First-principles data

compound & symmetry & case & method & remark & result \\
\hline
Cd6 Hg2 Mg1 Te10 Zn1 & Pm & - & PBE & - & mean atomic volume 35.5 Å^3/atom \\
FePd & R-3m & Cr substituting for Fe, 1 in 16 & PBE & - & D(E) averaged from about 0.4 eV below to about 0.4 eV above E$_{F}$ 1.055 states/eV per atom; degree of spin polarisation around E$_{F}$ -51.93 %; total magnetization of the cell 51.29 Bohr magnetons; largest atomic spin magnetic moment 2.947 Bohr magnetons \\
Ge2 Si1 Sn1 (11-20) surface & R3m & 4.2 Å film, hydrogen-capped & PBE & - & computed direct band gap 1.972 eV \\
B2 Fe1 Ni1 (100) surface & Pmn2$_{1}$ & 6.1 Å film & r²SCAN & doubtful & D(E) averaged from about 0.2 eV below to about 0.2 eV above E$_{F}$ 0.394 states/eV per atom \\
Ge1 Rh1 & Pnma & - & PBE & - & D(E) averaged from about 0.2 eV below to about 0.2 eV above E$_{F}$ 0.435 states/eV per atom \\
H1 Nb1 & - & (001)-cut slab, about 8 Å thick & PBEsol & - & D(E) averaged from about 0.2 eV below to about 0.2 eV above E$_{F}$ 0.825 states/eV per atom \\
Nb1 P2 Ta1 & P-6m2 & vanadium on the Ta site, 1 in 9 & rSCAN & - & D(E) averaged from about 0.4 eV below to about 0.4 eV above E$_{F}$ 0.229 states/eV per atom \\
rutile SnO$_{2}$ (001) surface & - & 4.8 Å film & PET-MAD-S 1.6+D3(BJ) (machine-learned potential) & - & specific surface energy 2.46 J/m^2 \\